Simulation summary

ωB97M-V//ωB97X-D3(BJ) predicts that the gas-phase dissociation MnCp(CO)(OH2)⁺ → MnCp(OH2)⁺ + CO (remark: not checked against measurements) has a fragmentation energy at 0 K of 0.46 eV.
HISS gives V_N defect in the interface region of SiO2 on GaN(1-100) (0.5 Å into the GaN from interface 1, at a site bonded to 3 Ga + 1 Si) (remark: one site in one model; includes a wider rearrangement of the stack; the carrier is trapped on other atoms nearby; the same calculation in HSE06 missed its lab check) a thermodynamic charge-state transition energy (+1/0) from the valence band top of GaN of 3.34 eV and a thermodynamic charge-state transition energy (0/-1) from the valence band top of GaN of 3.63 eV.
binary-encounter-Bethe (BEB) theory on G0W0 levels//ωB97X-D3(BJ) predicts that gaseous WHF (name: fluorohydridotungsten) (remark: not checked against measurements) has a maximum total electron-impact ionization cross section of 7.77 Å² and an electron energy at the peak of the ionisation cross section of 72 eV.
r2SCAN+rVV10 gives a Te atom occupying a Se lattice site in cristobalite-like GeSe2 [I-42d] a N_unpaired (q = +1) of 1, a N_unpaired (q = 0) of 0.0 and a N_unpaired (q = -2) of 0.0.
transition-state theory on HSE06-D3(BJ)//r2SCAN+rVV10 predicts that the reaction O-H* + Ta(NMe2)5 → O-Ta(NMe2)4* + HNMe2 (first ligand exchange) on Ge(100)-(2×1) with one OH and one H per dimer, all OH on the same side of the dimer row (1.28 nm² cell) (remark: r2SCAN+rVV10 missed its lab check on barriers) has a log₁₀ of the first-order rate constant for reaction from the adsorbed state, in s⁻¹, at 100 °C of 11.9, a log₁₀ of the first-order rate constant for reaction from the adsorbed state, in s⁻¹, at 200 °C of 12.0, a log₁₀ of the first-order rate constant for reaction from the adsorbed state, in s⁻¹, at 300 °C of 12.1 and a log₁₀ of the first-order rate constant for reaction from the adsorbed state, in s⁻¹, at 400 °C of 12.1.
r2SCAN on HSE06 geometries gives a Cl atom occupying an O lattice site complexed with a N atom occupying an O lattice site in monoclinic ZrO2 (charge +1, spin 1/2, on the O site with 3 Zr at a mean 2.09 Å and the O site with 3 Zr at a mean 2.09 Å, about C1 symmetry, nucleus: Cl with 3 Zr at 2.42 to 2.63 Å and 3 O at 2.65 to 2.71 Å, part of the defect, 2.8 Å from the atom with the most spin) (remark: this charge is never the stable one) an eQV_zz/h for ³⁵Cl of 9.04 MHz and a site spin magnetisation (Voronoi-cell integration) of 0.001 electrons.
r2SCAN+rVV10 predicts that a single Cr adatom at a B step (with a triangular microfacet) of Cu(111) (remark: this method missed its lab check on barriers) has an Ea for hopping on the upper terrace of 0.021 eV, a barrier to adatom hopping along the ascending step edge, on the lower terrace side of 0.203 eV, a downhill hopping barrier across the step, from the upper edge of 0.535 eV, a ΔEES for the hopping mechanism, ETS(descent) − ETS(terrace) of 0.541 eV, an Ea for step descent by exchange (initial state at the upper step edge) of 0.286 eV and an Ehrlich–Schwoebel barrier for exchange (step-descent saddle energy minus terrace saddle energy) of 0.291 eV.
r2SCAN+rVV10 gives a Be atom occupying an Al lattice site in Al2SbAs [P-4m2] (an ordered alloy) a net atomic charge of Be from Bader analysis, defect charge state 0 of 1.52 e and a net atomic charge of Be from Bader analysis, defect charge state -1 of 1.54 e.